First-principles data

- hexagonal Y2CN2O2 (P6_3/mmc), Al_C, 1 in 6: r²SCAN+rVV10 net spin moment of the cell 0.955 μB, largest spin moment on one atom 0.148 μB
- monoclinic K2YSbS4 (P2/m), Sb_S^{×} (next to 2 Sb and 1 Y), 32-atom cell: PBEsol net spin moment of the cell 0.992 μB, largest spin moment on one atom 0.165 μB
- tetragonal BaLa2MnS5 (I4/mcm), Zr_La, 1 in 8: PBEsol (remark: not the ground state) net spin moment of the cell 19 μB, largest spin moment on one atom 3.728 μB
- monoclinic Sc3InAl3N7 (Cm), Va_Al^{×} (site 3 of 3), 42-atom cell: Hartree-Fock net spin moment of the cell 3 μB, largest spin moment on one atom 0.780 μB
- pyrochlore Ca2Ta2O7, Sb_Ca, 1 in 8: r²SCAN+rVV10 net spin moment of the cell 1 μB, largest spin moment on one atom 0.095 μB
- monoclinic K2TeBr4I2 (C2/m), Va_I^{×}, 36-atom cell: r2SCAN net spin moment of the cell 1 μB, largest spin moment on one atom 0.345 μB
- Q-phase NaNbO3, Va_O^{×} (site 2 of 4), 40-atom cell: MS-PBEl (remark: doubtful) net spin moment of the cell 0.222 μB, largest spin moment on one atom 0.027 μB
- trigonal ZrPdTe4 (P-3m1), Mo_Zr, 1 in 4: HSE06 net spin moment of the cell 2.861 μB, largest spin moment on one atom 2.390 μB
- Ba2AuSb (Fm-3m), neutral Sb vacancy, 32-atom cell: PBEsol (remark: doubtful) net spin moment of the cell 0.175 μB, largest spin moment on one atom 0.011 μB
- monoclinic SnPtS2Se2 (C2), Fe_Sn, 1 in 4: PBEsol (remark: doubtful: the moment doesn't fit the electron count, so bands are partly filled on this k-mesh) net spin moment of the cell 2.667 μB, largest spin moment on one atom 2.392 μB
- InGaO3 II, Re_Ga, 1 in 6: PBEsol (remark: doubtful: the moment doesn't fit the electron count, so bands are partly filled on this k-mesh) net spin moment of the cell 3.496 μB, largest spin moment on one atom 2.474 μB
- In6P4AsSb (C2), neutral P vacancy (site 4 of 4), 36-atom cell: r2SCAN (remark: doubtful: the moment doesn't fit the electron count, so bands are partly filled on this k-mesh) net spin moment of the cell 0.511 μB, largest spin moment on one atom 0.038 μB
- M-type YTaO4, Sr_Ta, 1 in 4: PBEsol net spin moment of the cell 3 μB, largest spin moment on one atom 0.527 μB
- cubic Zr3Au2Al (Fd-3m), Li_Au, 1 in 8: r²SCAN+D3(BJ) (remark: doubtful: the moment doesn't fit the electron count, so bands are partly filled on this k-mesh) net spin moment of the cell 0.963 μB, largest spin moment on one atom 0.193 μB
- monoclinic Al7P2As5 (Cm), Va_As^{×} (site 3 of 5), 42-atom cell: LDA (remark: doubtful: the moment doesn't fit the electron count, so bands are partly filled on this k-mesh) net spin moment of the cell 0.500 μB, largest spin moment on one atom 0.109 μB
- 2H-MoTe2 (P6_3/mmc), La_Mo, 1 in 8: TASK net spin moment of the cell 3 μB, largest spin moment on one atom 0.900 μB